Calculated properties

Task: estimate the DFT (PBEsol) result for orthorhombic ZrTiGe$_{2}$Si$_{2}$ (F222).
Answer: DOS near E$_{F}$ (about ±0.2 eV) 0.351 states/eV per atom

Task: estimate the DFT-LDA result for trigonal Ge$_{2}$Au$_{2}$Te$_{5}$ (P-3m1) (uniaxial [1-100] strain of -2.4%) (remark: doubtful).
Answer: DOS near E$_{F}$ (about ±0.2 eV) 0.390 states/eV per atom

Q: What does DFT (PBE) give for monoclinic NiPt$_{3}$GeSi$_{3}$ (Pm) (-1.2% equibiaxial strain in (010))?
A: The DOS near E$_{F}$ (about ±0.2 eV) is 0.294 states/eV per atom, the E(ε) − E(0) is 2.998 meV atom⁻¹ and the average of the two in-plane principal stresses (tension taken as positive) is -2.763 GPa.

Task: estimate the r2SCAN meta-GGA result for orthorhombic CrNbSe$_{4}$ (chromium niobium selenide) (Cmmm).
Answer: DOS near E$_{F}$ (about ±0.2 eV) 0.363 states/eV per atom, spin polarisation near the Fermi level 53.11 % and largest on-site spin moment 2.860 μB